First-principles data

According to DFT-LDA, Cd2MgZnS2Se2 (P3m1) (1 + 1 superlattice) has an electron effective mass of 0.12 m₀.

According to DFT-LDA, a sheet of GeGaSbTe4 has a density of states N(E) averaged over approximately EF ± 0.2 eV of 0.557 states/eV per atom.

At the HSE06+D3(BJ) level, hexagonal CeLaBr₆ (P-6, No. 174) shows a net magnetic moment μ of 0.12 μB per atom.

At the GGA-PBEsol level, monoclinic Ni₂BaAs₂ (C2/m, No. 12) shows a mean nearest-neighbour (NN) distance of nickel for a coordination number of 4 of 2.339 Å.

According to GGA-PBEsol, monoclinic ordered Hf₀.₅Zr₀.₅O₂ (Pc, No. 7) (superlattice period 1 + 1) has a mean nearest-neighbour (NN) distance of hafnium for a coordination number of 7 of 2.134 Å and a mean nearest-neighbour (NN) distance of zirconium for a coordination number of 7 of 2.155 Å.

According to GGA-PBE, monoclinic Ti₂ZrHfGe₄ (P2/m, No. 10) (superlattice period 2 + 2) has a density of states N(E) averaged over approximately EF ± 0.4 eV of 0.524 states/eV per atom.

At the r2SCAN meta-GGA level, trigonal Mg₂PbHgSe₄ (P3m1, No. 156) (superlattice period 1 + 1) shows a density of 5.346 g cm⁻³, a mean nearest-neighbour distance of 2.640 Å, a unit-cell edge length a of 4.301 Å, a unit-cell parameter c of 14.97 Å, a mean nearest-neighbour (NN) distance of mercury for a coordination number of 4 of 2.668 Å and a mean nearest-neighbour (NN) distance of lead for a coordination number of 4 of 2.954 Å.

At the MACE-MPA-0 (machine-learned potential) level, Li2BiSbS4 (P4/mmm) (1 + 1 superlattice) shows a Voigt–Reuss–Hill shear modulus of 33.07 GPa, a Young's modulus (Voigt–Reuss–Hill average) of 84.04 GPa, an elastic stiffness c11 of 127.0 GPa, an elastic stiffness c12 of 21.97 GPa, an elastic stiffness c13 of 23.73 GPa and an elastic stiffness c33 of 160.6 GPa.

At the GGA-PBEsol level, Pb2Sn2TeSSe2 (P4/mmm) (1 + 1 superlattice) shows an elastic stiffness c44 of 15.38 GPa, a Poisson's ratio (Hill) of 0.277, a polycrystalline longitudinal elastic wave velocity vl of 3.537 km/s, an isotropic aggregate VS of 1.964 km/s and a θD from the mean sound velocity of 214.6 K.

According to CHGNet 0.3.0 (machine-learned potential), ZnGeAsP (I212121) (1 + 1 superlattice) has a volume of 22.1 Å3/atom.

According to DFT-LDA, YScN2 (R-3m) has a unit-cell edge length a of 3.274 Å, a unit-cell parameter c of 16.04 Å, a density of 5.415 g cm⁻³, a mean nearest-neighbour distance of 2.292 Å and a mean nearest-neighbour (NN) distance of scandium for a coordination number of 6 of 2.269 Å.

According to GGA-PBEsol, orthorhombic NbTaCN (Pmm2, No. 25) (superlattice period 1 + 1) has a volume of 11.0 Å3/atom.

At the PBE+D3 level, a sheet of Sb₂Se₂Te (two monolayers in the same orientation, selenium above selenium) shows a calculated band gap of 0.41 eV.

At the GGA-PBEsol level, CoNiTe4 (P-3m1) (2 + 2 superlattice) shows a density of states N(E) averaged over approximately EF ± 0.4 eV of 0.577 states/eV per atom.

At the HSE06 hybrid DFT level, a sheet of BiScSe₂Te (untwisted bilayer, Te over deeper-lying Se) (remark: doubtful: the step to a band edge, which was taken from another method's bands, may not hold here) shows a calculated smallest direct gap of 0.594 eV.

At the GGA-PBEsol level, Au3CuSn2Sb2 (P2) (2 + 2 superlattice) shows a density of states N(E) averaged over approximately EF ± 0.4 eV of 0.403 states/eV per atom.

According to rev-vdW-DF2, a sheet of WSeTe has a calculated band gap of 1.41 eV.

At the r2SCAN+D3(BJ) level, a sheet of ordered GaTe₀.₅Se₀.₅ (double layer, 180° relative rotation, Te facing a hollow of the other layer) (remark: doubtful) shows an electron affinity (EA) of 4.35 eV.

At the SCAN level, a sheet of NbS₂ (2L, θ = 180°, S atop Nb) shows a calculated band gap of 0.00 eV.

At the PW91 level, AlB2P2As (I-4m2) (remark: doubtful: it includes the strain energy of another functional's geometry) shows an E_f of -0.20 eV atom⁻¹.

According to GGA-PBE, trigonal Co₂RhRu (P3m1, No. 156) has a density of states N(E) averaged over approximately EF ± 0.4 eV of 1.113 states/eV per atom, a spin polarization near the Fermi level of -9.92 % and a largest local spin magnetic moment μ_spin of 1.672 Bohr magnetons.

According to GGA-PBEsol, Al2Ga2N2PAs (P1) (2 + 2 superlattice) has a density of 4.313 g cm⁻³, a mean nearest-neighbour distance of 2.052 Å, a unit-cell edge length a of 5.903 Å, a b of 6.093 Å, a unit-cell parameter c of 7.008 Å and a ⟨dNN⟩ for Ga of 2.041 Å.

According to DFT-LDA, a sheet of In2SeS (two layers, parallel, Se over a hollow) has a calculated band gap of 0.97 eV.

According to GGA-PBE, monoclinic AlGaSbAs (Cm, No. 8) (superlattice period 4 + 4) (remark: doubtful: it includes the strain energy of another functional's geometry) has an E_f of -0.27 eV atom⁻¹.

According to GGA-PBE, tetragonal GaAlHgS₄ (I-4, No. 82) (superlattice period 1 + 1) has a hole eff. mass (directional harmonic avg.) of 0.433 m₀.

According to vdW-DF2, tetragonal RhYAs (I4₁md, No. 109) has a density of states N(E) averaged over approximately EF ± 0.4 eV of 0.519 states/eV per atom.

According to PBE+D3(BJ), a sheet of ScSbSeTe₂ (two monolayers in the same orientation, tellurium above tellurium) has a binding energy per unit area between the two layers of 0.279 J m-2.

At the r2SCAN+D3(BJ) level, trigonal TiSeS (P-3m1, No. 164) (superlattice period 4 + 4) (remark: doubtful) shows a density of states N(E) averaged over approximately EF ± 0.4 eV of 0.204 states/eV per atom.

According to MACE-MPA-0 (machine-learned potential), rhombohedral HgGeO₃ (R-3c, No. 167) has an elastic stiffness c44 of 61.41 GPa, a highest Γ-point phonon frequency of the simulation cell of 605.1 cm⁻¹, a Poisson's ratio (Hill) of 0.299, a polycrystalline longitudinal elastic wave velocity vl of 5.357 km/s, an isotropic aggregate VS of 2.866 km/s and a θD from the mean sound velocity of 424.0 K.

According to MACE-MPA-0 (machine-learned potential), monoclinic Al₂GaIn₃Sb₃As₃ (Pm, No. 6) (superlattice period 2 + 2) has an E_f of -0.21 eV atom⁻¹.

According to GGA-PBE, orthorhombic Mo₂WTaAs₄ (Pmm2, No. 25) has a calculated band gap of 0.00 eV.

According to RPBE, hexagonal TiHfCN (P-6m2, No. 187) (superlattice period 2 + 2) has a density of states N(E) averaged over approximately EF ± 0.4 eV of 0.257 states/eV per atom.